compound	symmetry	system	functional	substitution energy [eV]
Bi₃S₃SbTe₃	No. 8	P dopant on a S site (P_S) (next to 3 Bi), 1 in every 9 substituted	LDA	1.48